Computed values

* polar orthorhombic (Pca21) ZrO2 with Zn on 6.25% of the cation sites and W on 6.25% of the cation sites, stress-free, one quasi-random Zr28Zn2W2O64 cell, single domain, axis 1 the long one and 3 along the polarization as counted from fluorite: r2SCAN+rVV10 (remark: not checked against measurements) C44 79 GPa, C55 77 GPa, C66 104 GPa
* gaseous VCl3(NCO), name: trichloro(isocyanato)vanadium: binary-encounter-Bethe (BEB) theory on G0W0 levels//ωB97X-D3(BJ) (remark: not checked against measurements) total EI cross section (10 eV) 0.00455 Å², total EI cross section (12 eV) 0.140 Å², total EI cross section (15 eV) 1.94 Å², total EI cross section (20 eV) 5.90 Å², total EI cross section (30 eV) 11.5 Å², total EI cross section (50 eV) 16.3 Å²